Calculated properties

We ran DFT-r2SCAN on Cd4S3O (Pm-3m) and found that its calculated energy gap is 0.19 eV.
We ran HSEsol on a (100)-oriented surface of magnesium iron fluoride MgFeF4 (Cmmm, orthorhombic) (thickness t = 10.0 Å) and found that its calculated energy gap is 2.25 eV.
We ran GW (G0W0 from PBE) on the aluminum indium nitride AlIn3N4 (P-43m, cubic) and found that its calculated energy gap is 1.11 eV.
We ran optB88-vdW on a (010)-oriented surface of strontium hafnium ruthenium silicide SrHfRu4Si4 (C2/m, monoclinic) (thickness t = 4.1 Å) and found that its calculated energy gap is 0.00 eV.
When a freestanding sheet of MoSeTe (P63mc, hexagonal) (2-layer) is calculated with DFT (LDA), the calculated energy gap is 0.71 eV.
We ran HSE06@PBE on β-MgCl2 (P-3m1) and found that its calculated energy gap is 6.94 eV. When MgCl2 (R-3m) is measured, the band gap is 9.2 eV.
We ran HSE06@PBE on the barium hafnium zirconium oxide Ba8HfZrO12 (R-3, rhombohedral) and found that its calculated energy gap is 4.67 eV.
We ran DFT-HSE06 on the (010) surface of YScInN3 (Imm2) (9.5 Å film) and found that its calculated energy gap is 2.40 eV.
We ran DFT-r2SCAN on RbKH2 (R-3m) and found that its calculated energy gap is 3.55 eV.
We ran MS2 on a (010)-oriented surface of SnGeSb2Te5 (Cm, monoclinic) (thickness t = 12.4 Å) and found that its calculated energy gap is 0.57 eV.
We ran r2SCAN+rVV10 on a freestanding sheet of tungsten molybdenum telluride WMoTe4 (Pmma, orthorhombic) (layer count 1) and found that its calculated energy gap is 1.20 eV.
We ran DFT (LDA) on a (11-20)-oriented surface of B2AsSb (R3m, rhombohedral) (thickness t = 8.9 Å) and found that its calculated energy gap is 0.31 eV.
When the lead zirconium titanium oxide Pb2ZrTiO6 (Amm2, orthorhombic) is calculated with HSEsol, the calculated energy gap is 3.20 eV.
When a freestanding sheet of Ge4H is calculated with DFT-PBEsol, the calculated energy gap is 0.31 eV.
When HgZnSeTe (P3m1, trigonal) is calculated with PBE0, the calculated energy gap is 0.96 eV.
When a (010)-oriented surface of scandium aluminum nitride ScAlN2 (C2/m, monoclinic) (thickness t = 4.5 Å) is calculated with PW91, the calculated energy gap is 0.38 eV.